Ti₄VCN₄(001) surface (Immm), 22.3 Å film
functional: PBE
work function Φ: 3.31 eV